First-principles data

[PBEsol+SOC] rhombohedral KErS2 (space group R-3m) (remark: not the ground state): highest spin moment of any atom = 2.606 μB, maximum magnitude of the site-projected orbital moment = 3.164 μB
[N12] rhombohedral TaIrCoAl (space group R3m): highest spin moment of any atom = 1.220 μB
[r²SCAN+rVV10] tetragonal Cu2MnSiSe4 (space group I-42m), under biaxial strain of +0.8% in the (001) plane: highest spin moment of any atom = 4.417 μB, total energy per atom referenced to zero strain = 0.670 meV/atom, avg. in-plane stress (+ = tension) = 0.632 GPa
[MGGAC] cubic Fr2MnI6 (space group Fm-3m): highest spin moment of any atom = 3.740 μB
[r²SCAN+D3(BJ)] hexagonal NdHI2 (space group P63/mmc) (remark: doubtful: the cells may be in different spin or electronic states, so their differences needn't come from the stated change): highest spin moment of any atom = 2.937 μB
[PBEsol] orthorhombic Sc3VN4 (space group Cmmm) (remark: doubtful: two programs disagree under PBEsol): highest spin moment of any atom = 0.372 μB
[HSE06] orthorhombic FeF4 (space group Cmmm), +0.75% [100] uniaxial strain (remark: not the ground state): highest spin moment of any atom = 3.332 μB
[optB86b-vdW+U] tetragonal Rb2MnI4 (space group I4/mmm): highest spin moment of any atom = 4.587 μB
[rMS-RPBEl] tetragonal Cs2NiF5 (space group P4/mmm), -3.6% [001] uniaxial strain: highest spin moment of any atom = 0.751 μB
[r2SCAN] hexagonal GdCuO2 (space group P63/mmc), under biaxial strain of -2% in the (0001) plane: highest spin moment of any atom = 6.909 μB, total energy per atom referenced to zero strain = 7.706 meV/atom, avg. in-plane stress (+ = tension) = -3.944 GPa
[HSE06+D3(BJ)] monoclinic HfVI6 (space group C2/m), under biaxial strain of -0.75% in the (0001) plane: highest spin moment of any atom = 2.580 μB
[AM05] rhombohedral MnPtF6 (space group R-3), +1% [11-20] uniaxial strain: highest spin moment of any atom = 4.454 μB